Zn3Al2Zr3N8 in Cm, S substituting for N (site 5 of 6), 1 in 16 by DFT (r2SCAN) -> substitution energy -0.53 eV
Li2SrSe2 in P-3m1, neutral Sr vacancy, 30-atom cell by DFT (r2SCAN) -> average nearest-neighbor outward relaxation at the defect site 0.108 angstrom, maximum host-atom displacement 0.143 angstrom
tetragonal Cs<sub>2</sub>Ga<sub>3</sub>(101) surface in I4/mmm, #139, 5.8 Å film by BLYP (remark: doubtful: it includes the strain energy of another functional's geometry) -> surface formation energy 0.00 J/m2
tetragonal Ir<sub>8</sub>Cu(110) surface in I4/mmm, #139, 11.4 Å film by HSEsol -> D(E) averaged from about 0.2 eV below to about 0.2 eV above E<sub>F</sub> 0.910 states/eV per atom
orthorhombic RbLiBr<sub>2</sub> in Immm, #71 by HSE06+BSE -> RI at 589 nm (incl. excitons) 1.843
rhombohedral GeSi<sub>5</sub> in R3, #146, neutral Si vacancy (site 5 of 6), 48-atom cell by DFT (PBEsol) (remark: doubtful) -> total spin magnetic moment of the cell 0.123 μ_B, largest local spin magnetic moment μ<sub>spin</sub> 0.009 μ_B
monoclinic Zr<sub>2</sub>SeS in Pc, #7 by DFT (PBEsol) -> mixing enthalpy with respect to I41md ZrS and I41md ZrSe 25.61 meV/atom, arithmetic mean of the Voigt and Reuss shear moduli 88.23 GPa, Young's modulus E in the Hill approximation 219.5 GPa, highest Γ-point phonon frequency of the simulation cell 324.9 cm^-1, VRH Poisson's ratio 0.244, polycrystalline P-wave velocity 6.274 km s⁻¹
monoclinic V<sub>2</sub>Ru<sub>3</sub>Ir<sub>3</sub> in Pm, #6, neutral Ru antisite on the vanadium site (site 1 of 2), 32-atom cell by BEEF-vdW -> D(E) averaged from about 0.4 eV below to about 0.4 eV above E<sub>F</sub> 0.862 states/eV per atom
LaVO4 in P21/c, Cd substituting for V, 1 in 4 by DFT (PBEsol) -> total spin magnetic moment of the cell 3 μ_B, largest local spin magnetic moment μ<sub>spin</sub> 0.848 μ_B
hexagonal TaCrP in P-62m, #189 by DFT (r2SCAN) -> Debye temperature Θ<sub>D</sub> from the average sound velocity 422.2 K
Ir3Rh2 in I4/mmm by vdW-DF -> D(E) averaged from about 0.2 eV below to about 0.2 eV above E<sub>F</sub> 1.096 states/eV per atom
tetragonal Ti<sub>4</sub>VN<sub>4</sub>(001) surface in I4/m, #87, 8.4 Å film by DFT (r2SCAN) -> E<sub>vac</sub> − E<sub>F</sub> 3.08 eV
tetragonal Li<sub>2</sub>AlBS<sub>4</sub> in I-4, #82, B-site Ge, 1 in 8 by DFT (r2SCAN) -> total spin magnetic moment of the cell 1 μ_B, largest local spin magnetic moment μ<sub>spin</sub> 0.206 μ_B
trigonal IrCo(10-10) surface in P-3m1, #164, 4.6 Å film by DFT (r2SCAN) (remark: doubtful) -> E<sub>vac</sub> − E<sub>F</sub> 5.15 eV
monoclinic TaMoReSe<sub>6</sub> in Cm, #8 by rVV10 -> min. optical phonon freq. at Γ (imag. as negative) 80.70 cm^-1
tetragonal Pd<sub>2</sub>AgSn in P4/mmm, #123, neutral He interstitial, 32-atom cell by mBEEF -> D(E) averaged from about 0.4 eV below to about 0.4 eV above E<sub>F</sub> 0.437 states/eV per atom